| Formula | System | Functional | Remark | Result |
|---|---|---|---|---|
| bare TiN(100) | F atom (bonded to Ta) of intact adsorbed TaF5, coverage 0.86 per nm² | PBEsol ΔSCF on r2SCAN+rVV10 geometries | its lab check passed, but had no case like this | binding energy of the F 1s photoemission line (zero at the Fermi level, calibrated using one measured line) 684.88 eV |
| Al<sub>2</sub>O<sub>3</sub> layer on the (110) surface of In<sub>0.5</sub>Ga<sub>0.5</sub>As | added F atom (bonded to 1 Al at 1.74 Å; 2.1 Å into the amorphous Al2O3 from the interface) at an As dangling bond (backed by two Ga and one In) with added F (charge 0; 0.3 Å into the amorphous Al2O3 from the interface) in a stack | PBEsol ΔSCF on HSE06 geometries | atoms' shifts narrowly missed their lab check; one small model of the interface; the alloy is an ordered stand-in; the passivant doesn't stay bonded at the defect; the defect has rebonded away from its first site | fluorine 1s core-electron binding energy (ref. In<sub>0.5</sub>Ga<sub>0.5</sub>As VBM, single-line experimental calibration) 685.08 eV |
| monolayer WS<sub>2</sub> capped with amorphous HfO<sub>2</sub> | added F atom (bonded to 1 Hf at 1.91 Å; 1.5 Å into the amorphous HfO2 from the interface) at an O dangling bond (backed by one Hf) with F in place of the O (charge 0; 1.5 Å into the amorphous HfO2 from the interface) in a stack | HSE06 ΔSCF on HSE06+D3(BJ) geometries | atoms' shifts narrowly missed their lab check; one small model of the interface | F 1s BE with respect to the VBM of monolayer WS<sub>2</sub> (calibrated to one measured peak) 682.49 eV |
| fluorine-passivated Si(100)-2×1 surface with a single F on every dimer atom | surface F atom (bonded to Si, and to Al of the adsorbate; 0.1 Å above the adsorbate-free surface's top heavy atom) beside reacted AlEt3 (split into C4H10AlF (with F from the slab, on F) and C2H5 (on Si)), coverage 0.85 per nm² | HSE06 ΔSCF on r2SCAN+rVV10 geometries | its lab check passed, but had no case like this; other products may be lower | F 1s core-level binding energy (CLBE, from the surface's pre-adsorption vacuum level, aligned to one measured peak) 692.86 eV |
| F-terminated m-HfO<sub>2</sub>(-111) (18.3 F nm⁻²) | surface F atom (bonded to 3 Hf; 3.6 Å below the adsorbate-free surface's top heavy atom; one of 2 alike) beside intact adsorbed AlMe3, coverage 0.76 per nm² | PBEsol ΔSCF on r2SCAN+rVV10 geometries | its lab check passed, but had no case like this; the surface is metastable, as it has a lower form; partly dissociated, with a bond stretched by over 18%; at best metastable, as a reacted form is lower; a bond of the surface opens | F 1s core-level binding energy (CLBE, from the surface's pre-adsorption vacuum level, aligned to one measured peak) 692.59 eV |
| fluorinated wurtzite-phase ZnO(10-10) carrying 11.9 F/nm² | F atom (bonded to 3 Zn of the surface) of reacted HF (split into F (on Zn) and H (on O)), coverage 0.75 per nm² | HSE06 ΔSCF on r2SCAN+rVV10 geometries | its lab check passed, but had no case like this; the surface is metastable, as it has a lower form; other products may be lower | F 1s core-level binding energy (CLBE, from the surface's pre-adsorption vacuum level, aligned to one measured peak) 691.55 eV |
| amorphous Si<sub>2</sub>N<sub>2</sub>O (NH<sub>2</sub>: 1.7 nm⁻², OH: 3.4 nm⁻², NH: 3.4 nm⁻²) | F atom (bonded to W; one of 6 alike) of intact adsorbed WF6, coverage 0.85 per nm² | HSE06 ΔSCF on r2SCAN+rVV10 geometries | its lab check passed, but had no case like this; one small patch, and a learned potential made the glass; the surface is metastable, as it has a lower form; a bond of the surface opens; less sure, as electrons probably drifted into a level that the hole pulls down | F 1s core-level binding energy (CLBE, from the surface's pre-adsorption vacuum level, aligned to one measured peak) 689.59 eV |
| m-HfO<sub>2</sub>(001) on a-SiO<sub>2</sub> | added F atom (bonded to 1 Si at 1.67 Å; 1.5 Å into the amorphous SiO2 from the interface) at an O vacancy with added 2 F (charge -2; 0.2 Å into the amorphous SiO2 from the interface) in a stack | r2SCAN ΔSCF on HSE06 geometries | atoms' shifts narrowly missed their lab check; one small model of the interface; atoms move off their sites | core-level F 1s binding energy (from the valence band maximum of monoclinic HfO2, calibrated to one measured line) 681.03 eV |